DFT results

Si5C (I-4m2), P = 5 GPa by r²SCAN => mean density of states in a window of roughly ±0.2 eV centred on E_F 0.039 states/eV per atom
Ba2SrCa (F-43m) by HSE => mean density of states in a window of roughly ±0.2 eV centred on E_F 1.210 states/eV per atom, arithmetic mean of the Voigt and Reuss shear moduli 6.93 GPa, Young's modulus (Voigt–Reuss–Hill average) 17.15 GPa, elastic constant C11 14.40 GPa, elastic constant C12 9.14 GPa, elastic constant C44 12.94 GPa
HfFe5 (F-43m) by GGA-PBEsol => mean density of states in a window of roughly ±0.2 eV centred on E_F 0.869 states/eV per atom, near-E_F spin polarization -21.84 %, maximum site-projected spin moment 2.821 Bohr magnetons
TiPt6Pd (P4/mmm) by mTASK => mean density of states in a window of roughly ±0.2 eV centred on E_F 0.801 states/eV per atom